DFT results

K₃Cs₃Te₂SSe₃ (R3) by LDA (remark: doubtful: it includes the strain energy of another functional's geometry) -> excess enthalpy over a mechanical mixture of P3m1 CsKTeSe and P3m1 CsKSSe 6.837 meV per atom